Formula  Symmetry  System  Functional  Remark  Result
α-cristobalite SiO2(101) with a single-silanol density of 4.9 nm⁻²  -  band of the C-H stretch of CH bonded to two C and Hf (mixed with the O-H stretch of hydrogen-bonded OH bonded to Si; 11 modes per cell) at the reacting site after the step O-Hf(C5H5)2Cl* + H2O → O-Hf(C5H5)2(OH)* + HCl (earlier: HfCp2Cl2 binds at O-H and loses Cl as HCl), computational cell 1.6 nm² in area  r2SCAN+rVV10  such values missed their lab check in r2SCAN+rVV10; the product may have lower forms; rough for a hydrogen-bonded group  anharmonicity-corrected wavenumber (Morse model) 3068 cm⁻¹
monoclinic HfO2  P2_1/c, monoclinic  lithium interstitial complexed with titanium at the hafnium position (Li(i)–Ti(Hf)), total magnetization (μB): 0 for q = +1, 1 for q = 0  HSE06 + one-dimensional multiphonon theory  from an extrapolated curve; other routes probably dominate; depends on where the coupling is taken; such values missed their lab check badly, and real capture can be far faster  σn(T = 300 K) for direct multiphonon capture of an electron at a defect of charge +1 4.3e-17 cm²; σn(T = 150 K) for direct multiphonon capture of an electron at a defect of charge +1 1.9e-17 cm²; σn(T = 450 K) for direct multiphonon capture of an electron at a defect of charge +1 1.2e-16 cm²; direct multiphonon rate coefficient for electron capture at T = 300 K into the defect with initial charge q = +1 4.1e-10 cm³/s; Ea of the electron capture cross section around 300 K, defect initially in charge state +1 0.06 eV
NH2/H-terminated GaN(10-10) (NH2 on every top Ga, H on every top N) with 2.0 NH2 nm⁻² exchanged for F  -  periodic surface cell, 0.99 nm² in area  r2SCAN+rVV10  -  avg. Bader partial charge, added F on 1 Ga -0.78 e; mean F-Ga bond distance for added F coordinated to 1 Ga 1.803 Å
polar orthorhombic (Pca21) ZrO2 with Sc on 3.12% of the cation sites and Cl on 1.56% of the anion sites  -  stress-free, one quasi-random Zr31ScO63Cl cell, uniform polarization reversal with the polar and spacer layers swapping roles  r2SCAN+rVV10  this method missed its lab check; another path to the same state is lower; real films switch at far lower fields  forward intrinsic coercive field (maximum-slope estimate from the switching path) 13.5 MV/cm; intrinsic Ec from the steepest slope of the path (backward) 10.9 MV/cm
polar Pca2_1 Hf0.5Zr0.5O2(001) slab between two RuAl(110) electrodes held at the same potential  -  10 cation layers thick, ordered alloy, CsCl-type RuAl strained to match the film, abrupt interfaces, single domain, polarization relative to cubic fluorite  PBEsol with a finer k-mesh on r2SCAN+rVV10 geometries  the same calculation in r2SCAN+rVV10 missed its lab check; includes any change in the interface's bonding  change in the interfacial barrier EC − EF on ferroelectric switching (P away from minus toward the electrode) -0.04 eV
C  Fd-3m  Pt on C's site, charge -1, spin 3/2, about Td symmetry, nucleus: C with 4 C at 1.54 to 1.56 Å, 2.96 Å from the atom with the most spin, mean of 12 alike  PBEsol on HSE06 geometries  -  isotropic ¹³C hyperfine coupling constant 4.58 MHz; b(¹³C) (where A∥ = a + 2b) -0.35 MHz; site spin magnetisation (Voronoi-cell integration) 0.019 electrons
a-InGaZnO (In:Ga:Zn = 3:1:1)  -  In atom (bonded to 5 O; 3.42 Å from the defect) at an O vacancy holding two H (charge +2; as one H on metal and a hydroxyl; the missing O was bonded to 1 In and 2 Ga; nearest metals Ga at 1.9 Å, Ga at 2.2 Å, In at 2.8 Å, In at 3.4 Å and In at 3.5 Å)  r2SCAN  such values missed their lab check, which had only other elements; a learned potential made the glass  QCC C_Q for In-115 176 MHz; asymmetry parameter η of the electric field gradient tensor 0.63
TiAl3  I4/mmm  Y migration by the vacancy mechanism, on Al's site, paired with a vacancy of Al  r2SCAN  not checked against measurements; activation energies built on it missed their lab check  in-plane migration barrier, (001) plane 1.68 eV; upper bound on the barrier to 3D long-range migration, Em 2.37 eV; peak energy of the highest impurity–vacancy exchange step, measured from the most strongly bound impurity–vacancy pair 1.68 eV
interstitially incorporated Mo in amorphous ZrSiO4  -  q = +3, EF = Eg/2 above the VBM, average of the lowest-energy sites of all cells  PBEsol on r2SCAN geometries  not checked against measurements; a learned potential made the glass  solution energy with bulk molybdenum as the reference state 2.08 eV; insertion energy relative to an isolated Mo atom -5.04 eV
Ag  Fm-3m, cubic  C at a vacancy trap site  r2SCAN+rVV10 on rescaled r2SCAN geometries  not checked against measurements; a site further from the vacancy may bind it more  log10 of the vacancy concentration per host atom required to trap 50% of the C at 100 °C -1.5; log10 of the vacancy concentration per host atom required to trap 50% of the C at 400 °C -1.2; log10 of the vacancy concentration per host atom required to trap 50% of the C at 800 °C -1.1
O_i point defect near the interface of a-La2O3 on a-SiO2  -  4.4 Å deep in a-La2O3 from interface 1, coordination 2 La + 1 Si (q = +2), 2 La + 1 Si (q = -2)  HISS  one site in one model; a metastable level in HSE06; includes a wider rearrangement of the stack; the defect moves or rebonds away from this site; not converged with the cell's size; its depth differs with its charge; the same calculation in HSE06 missed its lab check  thermodynamic transition level ε(+2/+1) relative to the valence band maximum of amorphous La2O3 2.40 eV; thermodynamic transition level ε(+1/0) relative to the valence band maximum of amorphous La2O3 1.12 eV
FeF3(01-12) surface at its five-coordinated site  -  reaction Fe* + 3 F* + 3 SiCl4(g) → Fe vacancy + FeCl3(g) + 3 SiFCl3(g) at a top Fe atom (originally bonded to 5 F), periodic surface cell, 1.33 nm² in area  rev-vdW-DF2//r2SCAN+rVV10  r2SCAN+rVV10 missed its lab check on which materials etch  overall reaction energy per removed atom 1.39 eV
SiH4* → SiH3* + H* on Co-precovered, Si-terminated CoSi2(111) (5.4 Co/nm²)  -  slab area 1.12 × 10⁻¹⁴ cm² per cell  r2SCAN+rVV10//rev-vdW-DF2  the same calculation in rev-vdW-DF2 missed its lab check on clean surfaces' barriers; may include the slab's own magnetism; no saddle was found on the path; the top lies below the separated reactants or products  ΔE from the separately adsorbed products to the top of the proposed path 1.23 eV; maximum energy along the proposed reaction path, relative to the gas-phase reactant -1.74 eV
zinc-blende GaP  F-43m, cubic  oxygen at the phosphorus position complexed with cadmium at the gallium position (OP–CdGa), charge-state-specific ground-state geometry  HSE06  not checked against measurements  lowest principal value of the force dipole tensor at defect charge q = 0 (positive when it dilates the crystal) -5.4 eV; second-largest principal component of the elastic dipole tensor for charge state 0 (positive if the defect expands the lattice) -5.4 eV; highest principal component of the elastic dipole tensor, P_max (charge state 0, positive for expansion of the host) -2.4 eV
all-amorphous HfO2-on-SiO2 stack  -  Hf atom (bonded to 7 O at 1.96 to 2.40 Å; bonded to the added O; 0.1 Å into the amorphous SiO2 from the interface) at interstitial O (charge -2; 1.4 Å into the amorphous SiO2 from the interface) in a stack  r2SCAN ΔSCF on HSE06 geometries  atoms' shifts narrowly missed their lab check; one small model of the interface; includes a wider rearrangement of the stack; the frozen core made Hf's shifts 21% too large in test molecules  EB(Hf 4f, with defect) − EB(Hf 4f, same atom without defect) -0.60 eV
a-In-Ga-O (cation ratio In:Ga = 3:1)  -  In atom (neighbours O at 2.08, 2.13, 2.17, 2.19, 2.42 and 2.44 Å; nearest metal In at 3.27 Å; 2.18 Å from the defect) at an O vacancy (charge +2; the missing O was bonded to 4 In; nearest metals In at 2.1 Å, In at 2.2 Å, In at 2.4 Å, In at 2.6 Å and In at 3.5 Å)  r2SCAN  not checked against measurements; a learned potential made the glass; the structure isn't a minimum in HSE06; without the cell's charged background, about 0.2 eV higher per unit of positive charge; with the core hole its sign may differ  initial-state chemical shift of the In 1s binding energy from its mean in the defect-free film 0.39 eV; change in the atom's initial-state In 1s binding energy on introducing the defect 0.30 eV